Within r²SCAN+U+rVV10, FeSCl7 [P2_1/c, monoclinic] is found to have an E(VB) − E(VB−1) in the spin channel of the valence-band maximum of 0.00 eV.
CsMnPuCl6 [P312, trigonal] was studied in r²SCAN+U+rVV10, where its E(VB) − E(VB−1) in the spin channel of the valence-band maximum equals 0.17 eV and its absolute energy difference between the majority- and minority-spin VBMs equals 1.56 eV.
cordylite-(Ce) NaBaCe2(CO3)4F was studied in r²SCAN+U, where its E(VB) − E(VB−1) in the spin channel of the valence-band maximum equals 0.00 eV and its absolute energy difference between the majority- and minority-spin VBMs equals 1.75 eV.
Within r²SCAN+U, Na3FeRh2O6 [C2/m, monoclinic] is found to have an E(VB) − E(VB−1) in the spin channel of the valence-band maximum of 0.03 eV.